Simulation summary

PBE predicts that GaBSb2 (space group R3m) has a lattice constant a of 4.050 Å, a lattice constant c of 20.22 Å, a density of 5.620 g/cm³, a mean distance to the nearest neighbour of 2.403 Å and a shortest distance between two atoms of 2.299 Å.
PBE gives Se on the Cl site in Cs2PtCl6 (space group Fm-3m, No. 225) (on 1 of 24 sublattice sites) a lattice constant a of 10.61 Å, a mean distance from the doped site to its nearest neighbour of 2.429 Å and a change in volume per atom of 0.432 %.